First-principles data

HfCo5NiGe6 [Cmm2], at 15 GPa by PBEsol -> magnetic moment 0.02 μB/atom
W₃ReS₄Se₄ [P6̄m2] by PBE+D3(BJ) -> magnetic moment 0.04 μB/atom
BePr₃PTe₄ [P4̄3m] by PBEsol -> magnetic moment 0.67 μB/atom
CaCo3Si6 [Cmcm] by PBE -> magnetic moment 0.00 μB/atom
Ba2NiSeO6 [Fm-3m] by PBE+U -> magnetic moment 0.00 μB/atom
RuCo₃ [R3̄m] by PBE -> magnetic moment 1.06 μB/atom
TaReS₂Se₂ [P3m1] by PBE+D3(BJ) -> magnetic moment 0.06 μB/atom
MgLa₂Ni₉ [R3m] by PBE -> magnetic moment 0.13 μB/atom
Mn₂GaAlGe₂ [P4mm] by PBE -> magnetic moment 0.59 μB/atom
Mo₃Co₂C [P4₁32] by PBE -> magnetic moment 0.36 μB/atom
VTaO₄ [I4̄m2], (110) in-plane biaxial strain of -3% by LAK -> magnetic moment 0.33 μB/atom
MnGeS2 [C2/m], -1% biaxial strain in the (001) plane by HSE06 -> magnetic moment 0.00 μB/atom
FePO₄-II, (001) plane strained biaxially by +2%, remaining dimensions unchanged by PBE -> magnetic moment 0.82 μB/atom
HFeO₂ [P1̄], under an applied pressure of 6 GPa by HSE06 -> magnetic moment 0.00 μB/atom
MnFe7B4 [Cmm2] by PBE -> magnetic moment 1.00 μB/atom
ScVZn₂ [P4/mmm] by LDA -> magnetic moment 0.25 μB/atom